First-principles data

[LAK on r²SCAN geometries] amorphous In-Ga-Zn oxide (In:Ga:Zn = 3:1:1), O atom (bonded to 2 In and 1 Ga at 1.86 to 2.08 Å), defect-free, quenched sample 7 (remark: such values missed their lab check; a learned potential made the glass): quadrupole coupling C_Q of ¹⁷O = 5.87 MHz
[HSE06 on r²SCAN geometries] amorphous oxide of Ga and Zn in the atomic ratio 2:1, O atom (bonded to 2 Ga and 1 Zn; 3.08 Å from the defect) at interstitial H (charge -1; as H on metal; nearest metals Ga at 1.6 Å, Ga at 2.7 Å, Zn at 2.8 Å, Zn at 3.0 Å and Ga at 3.0 Å) (remark: such values missed their lab check; a learned potential made the glass; usually not the lowest form at this charge; includes a lasting rearrangement of the glass): quadrupole coupling C_Q of ¹⁷O = 5.46 MHz
[LAK on r²SCAN geometries] amorphous oxide of Ga and Zn in the atomic ratio 1:1, O atom (bonded to 2 Ga and 1 Zn at 1.83 to 2.05 Å), quenched, defect-free, sample ID 3 (remark: such values missed their lab check; a learned potential made the glass): quadrupole coupling C_Q of ¹⁷O = 4.65 MHz
[r²SCAN with semicore states] a-InGaZnO (In:Ga:Zn = 1:1:4), O atom (bonded to 2 Ga and 1 Zn at 1.84 to 2.03 Å), quenched, defect-free, sample ID 6 (remark: such values missed their lab check; a learned potential made the glass): quadrupole coupling C_Q of ¹⁷O = 5.78 MHz
[HSE06 on r²SCAN geometries] a-InGaZnO (In:Ga:Zn = 1:3:2), O atom (bonded to 1 In, 1 Ga and 2 Zn; 2.77 Å from the defect) at an O vacancy holding one H (charge +1; as H on metal; the missing O was bonded to 3 Ga; nearest metals Ga at 1.8 Å, Ga at 1.8 Å, Ga at 3.3 Å, Ga at 3.4 Å and Ga at 3.4 Å) (remark: such values missed their lab check; a learned potential made the glass; the sign means little, as η is near 1): quadrupole coupling C_Q of ¹⁷O = -2.45 MHz
[LAK on r²SCAN geometries] a-InGaZnO (In:Ga:Zn = 2:1:3), O atom (bonded to 2 In and 2 Zn; 2.72 Å from the defect) at an O vacancy (charge +2; the missing O was bonded to 2 In and 2 Zn; nearest metals Zn at 2.1 Å, In at 2.3 Å, In at 2.3 Å, Zn at 2.4 Å and Zn at 3.5 Å) (remark: such values missed their lab check; a learned potential made the glass): quadrupole coupling C_Q of ¹⁷O = 2.30 MHz
[r²SCAN with semicore states] amorphous In-Ga-Zn oxide (In:Ga:Zn = 1:4:1), O atom (bonded to 2 Ga and 1 Zn at 1.83 to 1.95 Å), defect-free, quenched sample 6 (remark: such values missed their lab check; a learned potential made the glass): quadrupole coupling C_Q of ¹⁷O = 5.18 MHz
[LAK on r²SCAN geometries] amorphous Ga2O3, O atom (bonded to 2 Ga; 2.00 Å from the defect) at interstitial H (charge -1; as a hydroxyl; nearest metals Ga at 2.4 Å, Ga at 2.6 Å, Ga at 3.0 Å, Ga at 3.4 Å and Ga at 3.4 Å) (remark: such values missed their lab check; a learned potential made the glass; metals trap two of the electrons; includes a lasting rearrangement of the glass): quadrupole coupling C_Q of ¹⁷O = 4.71 MHz
[r2SCAN] amorphous oxide of In and Zn in the atomic ratio 5:1, O atom (bonded to 3 In; to 4 In without the defect; 2.80 Å from the defect) at interstitial H (charge -1; as H on metal; nearest metals In at 1.7 Å, In at 2.5 Å, In at 3.1 Å, In at 3.3 Å and In at 3.4 Å) (remark: such values missed their lab check; a learned potential made the glass; usually not the lowest form at this charge; includes a lasting rearrangement of the glass): quadrupole coupling C_Q of ¹⁷O = 1.93 MHz, field-gradient asymmetry η = 0.28
[LAK on r²SCAN geometries] amorphous form of In₂O₃, O atom (bonded to 4 In; 2.73 Å from the defect) at an O vacancy (charge +2; the missing O was bonded to 3 In; nearest metals In at 2.2 Å, In at 2.4 Å, In at 2.6 Å, In at 3.0 Å and In at 3.4 Å) (remark: such values missed their lab check; a learned potential made the glass): quadrupole coupling C_Q of ¹⁷O = 1.61 MHz
[HSE06 on r²SCAN geometries] amorphous oxide of In and Zn in the atomic ratio 1:3, O atom (bonded to 4 Zn; 2.99 Å from the defect) at interstitial H (charge -1; as H on metal; nearest metals Zn at 1.6 Å, In at 1.9 Å, Zn at 2.7 Å, Zn at 3.0 Å and Zn at 3.1 Å) (remark: such values missed their lab check; a learned potential made the glass; usually not the lowest form at this charge; the sign means little, as η is near 1): quadrupole coupling C_Q of ¹⁷O = -2.26 MHz
[r²SCAN with semicore states] amorphous oxide of Ga and Zn in the atomic ratio 5:1, O atom (bonded to 3 Ga at 1.80 to 2.12 Å), quenched, defect-free, sample ID 7 (remark: such values missed their lab check; a learned potential made the glass): quadrupole coupling C_Q of ¹⁷O = 4.76 MHz